How well do first-principles methods describe cubic BaPtAs?

### Lattice constant a
| source | value | notes |
|---|---|---|
| PBE | 6.822 Å | calculated |
| PBEsol | 6.718 Å | calculated |
| measured | 6.716 Å | SrSi2-type derivative |